DFT results

transition-state theory on r2SCAN+rVV10 run on amorphous Al₂O₃ with 7.2 OH per 100 Å² of surface, reaction [C2H5S]* + MoO2Cl2 → Cl* + [C2H5S]MoO2Cl at a full inhibitor layer of ethanethiol (bound by EtSH + OH* → C2H5S* + H2O; 4.5 per nm²), at a gas pressure of 10 Pa, in a 1.11 nm² simulation cell (remark: not checked against measurements; one patch of a glass that a learned potential made; the slab has a lower form; with estimated vibrations) finished: log10 of the net rate per site in s⁻¹, ignoring competing reactions (250 °C) = 1.8, log10 of the net rate per site in s⁻¹, ignoring competing reactions (400 °C) = 1.0, log10 of the net rate per site in s⁻¹, ignoring competing reactions (550 °C) = 0.5
DFT-PBEsol run on rhombohedral ZnInGaO₄ [No. 160], Fe_{Zn} center, ordered configuration, +2 charge state, 4 unpaired spins (remark: its small supercell probably lowers the symmetry) finished: on-site force constant of Fe (softest direction) = 18.1 eV/Å², on-site force constant of Fe (intermediate direction) = 18.2 eV/Å², on-site force constant of Fe (stiffest direction) = 28.6 eV/Å²
HSE06 ΔSCF on r2SCAN+rVV10 geometries run on α-cristobalite SiO₂(101) surface with 4.9 single silanol groups per nm², Cl atom (in CH3Cl3Ta; bonded to Ta; accepting an H bond from O; one of 3 alike) of the adsorbed product of the step O-TaCl4* + AlMe3 → O-TaMeCl3* + AlMe2Cl (earlier: TaCl5 binds at O-H and loses Cl as HCl), adsorbate coverage of 0.61 per nm² (remark: not checked against measurements; the product may have lower forms) finished: core-level Cl 2p3/2 binding-energy shift (relative to Cl bonded to Ta in gaseous TaCl5, the mean over its unlike such atoms) = -1.00 eV
PBE0-D3(BJ)//ωB97X-D3(BJ) run on gas-phase reaction HfI4 + SiF(OSiH3)3 → HfFI3 + SiI(OSiH3)3, second reactant: a molecular model of a fluoride; surface modeled: silica (remark: not checked against measurements) finished: reaction enthalpy at 298 K = 35.1 kJ/mol
HSE06 ΔSCF on r2SCAN geometries run on C [Fd-3m], N on C's site next to O on C's site, charge -1, atom: O with 2 C at 1.37 Å, part of the defect (remark: such values missed their lab check) finished: core-level O 1s binding-energy shift (relative to interstitial O at charge 0) = -1.34 eV
DFT-HSE06 run on rutile SnO2 [P42/mnm], vacancy of O next to a vacancy of Sn, charge -1, spin 1/2, about C1 symmetry, nucleus: Sn with 6 O at 2.02 to 2.08 Å, 3.93 Å from the atom with the most spin (remark: the isotropic part lacks core polarization) finished: isotropic ¹¹⁹Sn hyperfine coupling a = 19.6 MHz, axial ¹¹⁹Sn hyperfine coupling b (A∥ = a + 2b) = -0.37 MHz
rev-vdW-DF2 run on dissociation of adsorbed HF into adsorbed F and H on Si-terminated NbSi₂(101̄2) (remark: this method missed its lab check) finished: activation barrier from the adsorbed reactant = 0.15 eV, energy of the transition state relative to the gas-phase reactant = -0.06 eV
r2SCAN ΔSCF run on amorphous HfO2 between TiN(001) electrodes with 5.2 more O per nm², added C atom (bonded to 1 N at 1.37 Å and 5 Ti at 2.08 to 2.24 Å; in the electrode's outer plane) at C on O's site (in the electrode's outer plane) in a stack (remark: atoms' shifts narrowly missed their lab check; one small model of the interface; the stack has a lower, rebuilt form; includes a wider rearrangement of the stack; atoms move off their sites; the oxide's binding energies are probably too high) finished: core-level C 1s binding energy (from the Fermi level, calibrated to one measured line) = 283.38 eV
DFT-r2SCAN run on zircon-type ZrSiO₄, Ir_{Zr} center finished: Bader charge of the Ir atom (defect charge +2) = 2.27 e, Bader charge of the Ir atom (defect charge +1) = 2.13 e, Bader charge of the Ir atom (defect charge 0) = 1.89 e, Bader charge of the Ir atom (defect charge -1) = 1.56 e, Bader charge of the Ir atom (defect charge -3) = 0.54 e
scalar-relativistic LDA run on He–Mo pair (neutral atoms, isolated), lowest state found, impact parameter b = 0, vs. Ecm (remark: not checked against measurements) finished: distance of closest approach (at 1000 eV) = 0.2623 Å, distance of closest approach (at 3000 eV) = 0.1476 Å
DFT-r2SCAN run on amorphous phase of In-Ga-Zn-O with 3:1:2 cation stoichiometry, O atom (bonded to 2 In and 2 Zn; 3.95 Å from the defect) at interstitial H (charge +1; as a hydroxyl; nearest metals In at 2.6 Å, In at 2.7 Å, Ga at 2.9 Å, In at 3.0 Å and Ga at 3.1 Å) (remark: not checked against measurements; a learned potential made the glass; without the cell's charged background, about 0.2 eV higher per unit of positive charge; with the core hole its sign may differ) finished: initial-state O 1s binding-energy shift (relative to its element's mean in the defect-free film) = 0.02 eV, initial-state O 1s binding-energy shift (relative to the same atom without the defect) = 0.11 eV
ωB97M-V//ωB97X-D3(BJ) run on gas-phase ion-pair formation e⁻ + HfCl3(OSiMe3) → HfCl3⁻ + OSiMe3⁺ (rearranged) + e⁻ (remark: not checked against measurements) finished: thermochemical threshold energy at 0 K = 10.80 eV
DFT-r2SCAN run on H interstitial in amorphous In-Ga-Zn-O (In:Ga:Zn = 1:3:2), averaged over sites (remark: a learned potential made the glass; not checked against measurements; in r2SCAN it would probably ionise first at some sites) finished: lowest single-hop barrier (charge -1, H moves among the metals) = 0.76 eV
LC-ωPBE-D3(BJ)/SMD//B3LYP-D4 run on Si(OH)₃-OAs(OH)₂ + H₃PO₄ reaction (aqueous, Si-O cleavage, As-doped oxide cluster model), with 3 extra explicit water molecules and 1 M etchant, via an associative route (remark: this method missed its lab check) finished: Gibbs energy barrier at 25 °C (largest rise from the reactants or any minimum reached first) = 63.2 kJ/mol, log10 of the Eyring rate per bond in s⁻¹ (25 °C, 1 mol/L of etchant) = 1.7
ωB97X-D3(BJ) run on gaseous Sb(OMe)3⁻, doublet, anion of: trimethoxoantimony finished: shortest Sb-O distance (center to ligand) = 2.011 Å, longest Sb-O distance (center to ligand) = 2.142 Å, smallest O-Sb-O angle = 84 degrees, largest O-Sb-O angle = 162 degrees
PBEsol at r2SCAN's lattice run on ZnO, S_{O}–Hᵢ center, charge +1, Cs symmetry, local vibrational mode: the 3rd highest of 4 found about its light atoms, a bend or wag of H across its bond to O (remark: further local modes may be missing) finished: harmonic wavenumber = 749 cm-1